Task: estimate the DFT (r2SCAN) result for the Ti_Al-H_i pair in cubic RuAl (ruthenium aluminide) in Pm-3m (CsCl structure, 108-atom host supercell).
Answer: d(Ti–H) in the lowest-energy structure found 1.90 Å

Task: estimate the ωB97X-D3(BJ) result for the bimolecular gas-phase exchange TiBr$_4$ + GeH$_4$ → TiHBr$_3$ + GeH$_3$Br.
Answer: newly formed Ti–H bond distance in product 1 1.65 Å, Mayer bond order of the new Ti-H bond in the first product 0.97, charge on Ti in the first product from Hirshfeld population analysis 0.34 e, newly formed Ge–Br bond distance in product 2 2.30 Å, Ge-Br Mayer BO (bond formed, product 2) 1.01 and q$_{Hirshfeld}$(Ge) in product 2 0.30 e